Calculated properties

1. bare TiN(100), surface Ti atom (bonded to 5 N, and to F of the adsorbate; 0.2 Å above the adsorbate-free surface's top heavy atom) beside the adsorbed product of the step WF6 → WF5* + F*, coverage 0.86 per nm²: RPBE ΔSCF on r2SCAN+rVV10 geometries (remark: its lab check passed, but had no case like this; the program warned about the relaxation's electronic state; its calibration, in a metal, may not carry over; the product may have lower forms) Ti 2p3/2 core-level binding energy relative to EF (calibrated against one experimental peak) 455.41 eV
2. regular Si-Si bond with added OH near the interface of nitrided SiO2 on Si(001), z = 1.2 Å into Si, with z = 0 at interface 1: HISS (remark: one site in one model; a lower structure may be missing; its rebonding leaves an atom further out short of a bond; the defect moves or rebonds away from this site; not checked against measurements) binding energy with respect to a gas-phase OH radical, positive when bound, with charge q = 0 before and after 2.63 eV
3. IrSi [Pnma], Co on Si's site, rich limits set by the pure elements or spontaneous vacancies, ignoring other compounds: r2SCAN meta-GGA (remark: not checked against measurements) dissolution energy of Co from bulk Co (Ir-rich) 1.31 eV, dissolution energy of Co from bulk Co (Si-rich) 2.77 eV
4. the reaction Ru(CH3)Cp(CO)2* → Ru(CH2)Cp(CO)2* + H* on Ru(0001) precovered with 7.5 NH per nm², 1.59 nm² cell: RPBE//rev-vdW-DF2 (remark: the layer has a lower arrangement that the search missed; the reactant is unbound in this method, so this means little) forward barrier Ea,fwd, referenced to the adsorbed reactant 1.18 eV
5. pseudomorphic Al0.25Ga0.75N on GaN(0001), N atom (bonded to 1 Al at 1.90 Å and 3 Ga at 1.95 to 2.00 Å; 3.1 Å from the defect's centre; 1.6 Å into the Al0.25Ga0.75N from the interface at the N face (000-1) of GaN) at an N vacancy (charge 0; spin moment 1 μB; 1.6 Å into the Al0.25Ga0.75N from the interface at the N face (000-1) of GaN) in a stack: r2SCAN ΔSCF on HSE06 geometries (remark: atoms' shifts narrowly missed their lab check; one small model of the interface; the alloy is an ordered stand-in; the mean of any spin-split line; includes this model's interface dipole) N 1s binding energy minus its average over interior sites of the GaN without the defect -0.14 eV
6. layered hexagonal (held flat) AlN with Zn on 16.7% of the cation sites and Ti on 16.7% of the cation sites, clamped to the wurtzite phase's (0001) plane at -1% biaxial strain, one quasi-random Al32Zn8Ti8N48 cell: r2SCAN+rVV10 Al effective coordination number 3.4, average bond distance of Al to its bonded neighbors 1.808 angstrom, Zn effective coordination number 3.3, average bond distance of Zn to its bonded neighbors 1.899 angstrom, Ti effective coordination number 3.7, average bond distance of Ti to its bonded neighbors 1.875 angstrom
7. MgO [Fm-3m], Ga on Mg's site next to interstitial H, charge 0: r2SCAN meta-GGA mean QTAIM charge q(O) of 3 atoms 2.2 Å from the centre of the defect -1.63 e, mean QTAIM charge q(O) of 3 atoms 2.4 Å from the centre of the defect -1.57 e, mean QTAIM charge q(Mg) of 3 atoms 2.6 Å from the centre of the defect 1.68 e, Mg Bader charge (one atom, 3.0 Å from the defect center) 1.67 e, O Bader charge (one atom, 3.1 Å from the defect center) -1.67 e, mean QTAIM charge q(Mg) of 3 atoms 3.4 Å from the centre of the defect 1.67 e
8. H2O(ads) → OH(ads) + H(ads) on Ir(111) at a PF3 precoverage of 2.9 nm⁻², A = 1.03 nm²: rev-vdW-DF2 (remark: this method missed its lab check on clean surfaces' barriers) forward barrier Ea,fwd, referenced to the adsorbed reactant 0.83 eV, transition-state energy relative to the separately adsorbed products 0.54 eV, change in transition-state energy from the clean surface, with both energies relative to the gas 0.02 eV
9. amorphous In-Zn oxide (In:Zn = 1:2), In atom (bonded to 6 O; 3.61 Å from the defect) at an O vacancy with two H 4.1 and 4.2 Å away (charge 0; as two H on metals; the missing O was bonded to 4 In; the metals nearest to the vacant site are In at 2.3 Å, In at 2.6 Å, In at 2.6 Å, In at 2.8 Å and Zn at 3.0 Å): r2SCAN meta-GGA (remark: not checked against measurements; a learned potential made the glass; with the core hole its sign may differ) In 1s binding energy shift without final-state effects, relative to the In average in the defect-free film -0.39 eV, In 1s binding energy shift without final-state effects, relative to the same atom in the absence of the defect -0.27 eV
10. gallium(III) phosphide, vacancy–H complex (V_{P}–H_{i}), q = -1, S = 1/2, approximate Cs symmetry: r2SCAN on HSE06 geometries total spin population on the Ga atoms 0.56 electrons, total spin population on the H atoms 0.08 electrons, total spin population on the P atoms 0.36 electrons
11. amorphous In-Ga-Zn oxide (In:Ga:Zn = 1:1:4), O atom (neighbours Ga at 1.81 Å (which has 4 O), Zn at 1.86 Å (4 O), Zn at 1.93 Å (4 O)), defect-free, quenched sample 6: r2SCAN meta-GGA (remark: not checked against measurements; a learned potential made the glass) O 1s binding energy shift without final-state effects, relative to the O average in the defect-free film -0.05 eV
12. initially bare Si(100), with buckled dimers (p(2×2)), then modified (added H: 8.5 per nm²), recoil ejection of H from the surface, kick along the outward normal to the H atom, which has 1 H-Si bond to the surface and is outermost, 1.18 nm² cell at 0 K, one trajectory after a recoil of 3.702 eV: r2SCAN molecular dynamics PE gain (t = 2.13 fs) 1.09 eV, PE gain (t = 4.93 fs) 2.45 eV, PE gain (t = 9.1 fs) 3.10 eV, PE gain (t = 15.04 fs) 3.37 eV
13. GaAs(110) surface carrying 3.0 adsorbed fluorine atoms per nm², with no adsorbates beforehand, cell area 1.35 nm²: r2SCAN+rVV10 (remark: a rebuilt layer, which a real surface needn't reach) average Bader charge on added F atoms coordinated to 1 Ga -0.73 e, d_F-Ga (avg.), added F bound to 1 Ga 1.754 angstrom
14. GaSb [F-43m], in shear on (110) along [001], other stresses relaxed: DFT (PBEsol) shear force per unit deformed area at 21% shear strain 7.06 GPa, shear force per unit deformed area at 24.5% shear strain 7.60 GPa, shear force per unit deformed area at 26.8% shear strain 7.77 GPa, shear force per unit deformed area at 28% shear strain 7.76 GPa, shear force per unit deformed area at 29.8% shear strain 7.47 GPa
15. gallium(III) nitride, Mn–P complex (Mn_{Ga}–P_{N}), charge +1, Cs but nearly C3v symmetry, local vibrational mode: the highest of 3, mainly a stretch of Mn-P, in a phonon gap: HSE06 at r2SCAN's lattice (remark: its lab check passed, but had no case like this) harmonic frequency 444 cm-1
16. α-cristobalite SiO2(101) surface with 4.9 single silanol groups per nm², N atom (in C10H24N3O3W; bonded to 2 C and W) of the adsorbed product of the step O-W(NtBu)2(NMe2)* + O3 → O-W(NtBu)2(NMeCH2-OOOH)* (earlier: W(NtBu)2(NMe2)2 binds at O-H and loses NMe2 as HNMe2), surface coverage 0.61 nm⁻²: r2SCAN ΔSCF on r2SCAN+rVV10 geometries (remark: not checked against measurements; the product may have lower forms) N 1s core-electron binding-energy shift compared with N bonded to 2 C and W in isolated gas-phase W(NtBu)2(NMe2)2 0.88 eV, initial-state part of the N 1s shift (relative to N bonded to 2 C and W in gaseous W(NtBu)2(NMe2)2) 1.37 eV, final-state (screening) part of the N 1s shift (relative to N bonded to 2 C and W in gaseous W(NtBu)2(NMe2)2) -0.49 eV
17. ScF3(100) surface at a six-coordinate site, reaction Sc(PMe3)* + 3 F* → Sc vacancy + ScF3(PMe3)(g) at a top Sc atom (originally bonded to 6 F), cell area 1.62 nm²: rev-vdW-DF2//r2SCAN+rVV10 (remark: not checked against measurements; a state may be metastable; includes a rearrangement of the surface; the vacancy's form may be peculiar to r2SCAN+rVV10) energy to desorb the etch product 4.15 eV
18. IGZO [P2/m, No. 10], Sn–vacancy complex (Sn_{Ga}–V_{In}), ordered cation arrangement, at the In site with 6 O nearest neighbours, mean distance 2.19 Å, net magnetization 1 μB in charge state -1 and 0 μB in charge state -2: r2SCAN meta-GGA (remark: the same atoms are lower as another defect; from an extrapolated curve; such barriers missed their lab check, and real ones can be far lower) classical hole capture barrier at charge -2 from the configuration coordinate diagram 0.01 eV
19. Zn2SnO4 (P4122) with Hf on 25% of the Sn sites (3.1×10²¹ cm⁻³), periodic array of neutral dopants, at the undoped r2SCAN lattice, no spin-orbit coupling: LAK on r2SCAN geometries (remark: not checked against measurements) ΔE_VBM (doped minus undoped, host cores aligned) -0.019 eV, retained spectral weight at the valence band maximum (VBM) 98 %, Hf contribution to the valence band maximum 0.3 %, shift of the conduction band minimum on doping, referenced to the host atomic cores 0.281 eV, unfolded spectral weight of the conduction band minimum 93 %, Hf contribution to the conduction band minimum 1.8 %
20. SiCl2N(CH3)2* → SiClN(CH3)2* + Cl* on Si/Ti-terminated Ti5Si3(0001): harmonic transition-state theory on optB88-vdW//rev-vdW-DF2 (remark: the same calculation in rev-vdW-DF2 missed its lab check on barriers; the program warned about an electronic state; the barrier may be too low, as DFT didn't follow the whole path) log10(k1/s⁻¹), forward step, T = 200 °C 3.3, log10(k1/s⁻¹), forward step, T = 300 °C 5.0, log10(k1/s⁻¹), forward step, T = 400 °C 6.2, log10 kb (s⁻¹ per site, unit coverages) at 300 °C -6.4
21. the gas-phase dissociative electron attachment e⁻ + SiF3(NEt2) → SiF2(NEt2)⁻ + F: CCSD(T)//ωB97X-D3(BJ) (remark: not checked against measurements) Eth (thermochemical, 0 K) 5.25 eV
22. cyclo[C(CH3)N(CH3)SiN(CH3)] adsorbed on Ni(111): rev-vdW-DF2 (remark: this method missed its lab check) formation energy (gas-phase reference states: CH4, NH3, SiH4, H2) 2.42 eV
23. aluminum nitride, Ga–vacancy complex (Ga_{Al}–V_{Al}), M_tot = 3 μ_B at q = 0, M_tot = 2 μ_B at q = -1: r2SCAN meta-GGA (remark: such values missed their lab check) reorganisation energy λ for q = 0, starting at the q = -1 equilibrium geometry 0.52 eV, Huang–Rhys factor in charge state 0, starting from the geometry of charge state -1 7.5, effective phonon frequency ħΩ for charge state 0 in the 0/-1 configuration coordinate diagram 55 meV, reorganisation energy λ for q = -1, starting at the q = 0 equilibrium geometry 0.47 eV, Huang–Rhys factor in charge state -1, starting from the geometry of charge state 0 6.3, effective phonon frequency ħΩ for charge state -1 in the 0/-1 configuration coordinate diagram 60 meV
24. the aqueous oxidation of the Ge-Ge bond of Ge(GeH3)(OH)2-GeH3 (a cluster model of germanium) by Br2, 3 further explicit waters, etchant at 1 mol/L, one-step oxidation: ωB97M-V/SMD//B3LYP-D4 (remark: this method missed its lab check; ωB97M-V's barriers for Ge and SiGe are far above those from measured etch rates) gas-phase electronic contribution to ΔG‡ at 25 °C -10.3 kJ mol⁻¹, continuum solvation component of the Gibbs free energy barrier at 25 °C 31.1 kJ mol⁻¹, ZPE contribution to ΔG‡ at 25 °C 6.2 kJ mol⁻¹, thermal enthalpy part of the Gibbs energy barrier at 25 °C -0.1 kJ mol⁻¹, −TΔS contribution to ΔG‡ at 25 °C 57.2 kJ mol⁻¹